Ni, Zn-vacancy complex, in the lowest-energy configuration along its migration path
functional: RPBE
m_loc (solute): -0.1 μB
change in total magnetic moment due to the defect: -2.2 μB

theta-TaN, defect pair of Sn at the Ta position and the Ta vacancy, in the lowest-energy configuration along its migration path
functional: DFT-PBEsol
remark: not checked against measurements
m_loc (solute): 0.0 μB
change in total magnetic moment due to the defect: 0.0 μB